Calculated properties

[PBEsol] K2MgSnSe4 [I-4]: total (electronic + ionic) dielectric constant = 12.0
[PBEsol] MgCdHgS3 [Cm] (remark: doubtful): total (electronic + ionic) dielectric constant = 11.0
[PBEsol] NaAcSbH [P-6m2] (remark: doubtful): total (electronic + ionic) dielectric constant = 23.8
[PBEsol] Sn2SeS3 [R-3m], under biaxial strain of +2.4% in the (0001) plane (remark: doubtful): total (electronic + ionic) dielectric constant = 15.0
[PBEsol] RbAcSe2 [P63/mmc]: total (electronic + ionic) dielectric constant = 11.6
[PBEsol] Sr2AuO2Br [R-3m]: total (electronic + ionic) dielectric constant = 8.5
[PBEsol] Cs2FCl [R-3m]: total (electronic + ionic) dielectric constant = 7.9
[PBEsol] weberite-type La3TaO7, uniaxially strained by -2% along [010]: total (electronic + ionic) dielectric constant = 47.7
[PBEsol] CaPdSb2O6 [R3] (remark: doubtful): total (electronic + ionic) dielectric constant = 16.6
[PBEsol] Lu2AlGaN4 [C2/m], in the Sc2AlGaN4 lattice (remark: doubtful): total (electronic + ionic) dielectric constant = 29.4
[r2SCAN] Mg2Zn3Se5 [I-4m2]: total (electronic + ionic) dielectric constant = 8.3
[r2SCAN] LaGeN2F [Cmcm]: total (electronic + ionic) dielectric constant = 19.2
[PBEsol] CdAlPSe [R3m], in the CdAlAsSe lattice (remark: doubtful): total (electronic + ionic) dielectric constant = 11.5
[PBEsol] Cu2ZnZrSe4 [I-42m], +1.5% shear, axes [001] and [100] (remark: doubtful): total (electronic + ionic) dielectric constant = 13.4
[PBEsol] Al4SnSiS2 [I-4] (remark: doubtful): total (electronic + ionic) dielectric constant = 15.3
[PBEsol] AgBS2 [Cc], at 4 gigapascals (remark: doubtful): total (electronic + ionic) dielectric constant = 10.0